We ran DFT-r2SCAN on LiGd₂SiB₃O₁₀ (space group P1̄) and found that its density is 5.50 g/cm³, its decomposition energy ΔEd (compound minus competing phases) is -2 meV atom⁻¹ and its crystal binding energy relative to isolated atoms is 6.67 eV per atom.
When KBaCuSnSe₄ (space group I222) is calculated with DFT-r2SCAN, the density is 5.18 g/cm³, the decomposition energy ΔEd (compound minus competing phases) is 76 meV atom⁻¹ and the crystal binding energy relative to isolated atoms is 3.58 eV per atom.
We ran DFT-r2SCAN on Cs₃Cu₃Mg₂ZnTe₆ (space group Imm2) and found that its density is 5.20 g/cm³, its decomposition energy ΔEd (compound minus competing phases) is 19 meV atom⁻¹ and its crystal binding energy relative to isolated atoms is 2.97 eV per atom.
We ran DFT-PBEsol on LuCoAl (space group Pnma) and found that its density is 8.73 g/cm³, its decomposition energy ΔEd (compound minus competing phases) is 37 meV atom⁻¹ and its DOS(EF) is 0.63 per eV per atom.
When LuAg₃Sb₂S₆ (space group R3̄) is calculated with r2SCAN+rVV10, the density is 5.03 g/cm³, the decomposition energy ΔEd (compound minus competing phases) is 72 meV atom⁻¹ and the crystal binding energy relative to isolated atoms is 3.79 eV per atom.
When LaRu₂Si (space group Pnma) is calculated with r2SCAN+rVV10, the density is 8.75 g/cm³, the decomposition energy ΔEd (compound minus competing phases) is 225 meV atom⁻¹, the crystal binding energy relative to isolated atoms is 6.01 eV per atom and the DOS(EF) is 1.00 per eV per atom.
We ran DFT-r2SCAN on PrCuO2 (space group R-3m) and found that its density is 5.57 g/cm³ and its decomposition energy ΔEd (compound minus competing phases) is 36 meV atom⁻¹.
When CuMg2InSe4 (space group Cm) is calculated with r2SCAN+rVV10, the density is 4.48 g/cm³, the decomposition energy ΔEd (compound minus competing phases) is 45 meV atom⁻¹ and the crystal binding energy relative to isolated atoms is 3.61 eV per atom.
We ran DFT-r2SCAN on Ba2Nb7O8F2 (space group I4/mmm) and found that its density is 6.72 g/cm³, its decomposition energy ΔEd (compound minus competing phases) is 109 meV atom⁻¹, its crystal binding energy relative to isolated atoms is 6.44 eV per atom and its DOS(EF) is 0.25 per eV per atom.
When silicon ditelluride (space group Fdd2) is calculated with r2SCAN+rVV10, the density is 4.43 g/cm³, the decomposition energy ΔEd (compound minus competing phases) is 24 meV atom⁻¹ and the crystal binding energy relative to isolated atoms is 3.33 eV per atom. Experiment gives SiTe2 (phase not stated) a density of 4.39 g/cm³.
When K2Hf3Pd9As3P4 (space group Pm) is calculated with r2SCAN+rVV10, the density is 8.99 g/cm³, the decomposition energy ΔEd (compound minus competing phases) is 28 meV atom⁻¹, the crystal binding energy relative to isolated atoms is 4.82 eV per atom and the DOS(EF) is 0.40 per eV per atom.
When TcSb (space group P213) is calculated with DFT-r2SCAN, the density is 10.08 g/cm³, the decomposition energy ΔEd (compound minus competing phases) is 196 meV atom⁻¹ and the crystal binding energy relative to isolated atoms is 4.26 eV per atom.
When Ga₃Sb₂As (space group Cmc2₁) is calculated with r2SCAN+rVV10, the density is 5.54 g/cm³, the decomposition energy ΔEd (compound minus competing phases) is 23 meV atom⁻¹ and the crystal binding energy relative to isolated atoms is 3.21 eV per atom.
When Sn5Te6 (space group R-3m) is calculated with DFT-r2SCAN, the density is 6.27 g/cm³, the crystal binding energy relative to isolated atoms is 2.97 eV per atom and the DOS(EF) is 0.439 per eV per atom.
We ran r2SCAN+rVV10 on Mn3Pd2 (space group Pmmm) and found that its density is 8.60 g/cm³, its decomposition energy ΔEd (compound minus competing phases) is 31 meV atom⁻¹, its crystal binding energy relative to isolated atoms is 4.26 eV per atom and its DOS(EF) is 0.47 per eV per atom.
We ran DFT-r2SCAN on Ti3MoN4 (space group I-43m) and found that its density is 6.36 g/cm³, its decomposition energy ΔEd (compound minus competing phases) is 45 meV atom⁻¹ and its crystal binding energy relative to isolated atoms is 6.40 eV per atom.
When Ag₂FeS₃ (space group Cc) is calculated with DFT-r2SCAN, the density is 4.76 g/cm³, the decomposition energy ΔEd (compound minus competing phases) is 84 meV atom⁻¹, the crystal binding energy relative to isolated atoms is 3.46 eV per atom and the DOS(EF) is 0.50 per eV per atom.
We ran r2SCAN+rVV10 on Mg₆SbAsN₂ (space group Fm3̄m) and found that its density is 3.96 g/cm³, its decomposition energy ΔEd (compound minus competing phases) is 10 meV atom⁻¹ and its crystal binding energy relative to isolated atoms is 3.48 eV per atom.
We ran DFT-r2SCAN on pyrochlore Hg₂Nb₂O₇ and found that its density is 8.06 g/cm³, its decomposition energy ΔEd (compound minus competing phases) is -11 meV atom⁻¹ and its crystal binding energy relative to isolated atoms is 5.06 eV per atom.
When KVO₂(SO₄)·3H₂O (space group P2₁) is calculated with r2SCAN+rVV10, the density is 2.49 g/cm³, the decomposition energy ΔEd (compound minus competing phases) is 1 meV atom⁻¹ and the crystal binding energy relative to isolated atoms is 4.30 eV per atom.
We ran r2SCAN+rVV10 on Ca2PbSnSe4 (space group Imm2) and found that its density is 5.54 g/cm³, its decomposition energy ΔEd (compound minus competing phases) is 25 meV atom⁻¹ and its crystal binding energy relative to isolated atoms is 4.16 eV per atom.
When K2Br (space group P63/mmc) is calculated with DFT-r2SCAN, the density is 1.78 g/cm³, the decomposition energy ΔEd (compound minus competing phases) is 71 meV atom⁻¹, the crystal binding energy relative to isolated atoms is 2.26 eV per atom and the DOS(EF) is 0.27 per eV per atom.
We ran DFT-r2SCAN on Ce₄N₃ (space group Pm3̄m) and found that its density is 7.74 g/cm³, its crystal binding energy relative to isolated atoms is 5.72 eV per atom and its DOS(EF) is 0.645 per eV per atom.
When Sr₃ZrGe₂O₉ (space group P3̄m1) is calculated with DFT-r2SCAN, the density is 5.94 g/cm³, the decomposition energy ΔEd (compound minus competing phases) is 34 meV atom⁻¹ and the crystal binding energy relative to isolated atoms is 5.80 eV per atom.